Computed values

According to r2SCAN+rVV10, a surface O atom (bonded to 3 Hf, and to Hf of the adsorbate; 0.4 Å below the adsorbate-free surface's top heavy atom) beside intact adsorbed HfCp(NMe2)3 on HfO₂(1̄11) (monoclinic, clean surface) (coverage 0.76 per nm²) has a shortest bond length O-Hf of 2.20 Å, a longest bond length O-Hf of 2.31 Å and a bond length O-Hf (to the adsorbate) of 2.52 Å.